cubic Al (aluminum) [Fm3̄m, #225], decohesion at a (111) layer of titanium atoms substituting for aluminum, 3.63 Ti atoms/nm² (1 per 4 primitive surface cells), charge-neutral supercell, cleaved between atomic layers 2.30 Å apart
functional: PBEsol on rescaled r²SCAN geometries
remark: the same calculation in r2SCAN missed its lab check; may be of another magnetic state
change in relaxed ideal work of fracture per Ti atom (energy at the new surface minus that in the bulk, negative if embrittling): 0.41 eV
relative change in relaxed cleavage energy compared with the pristine crystal: 12.0 %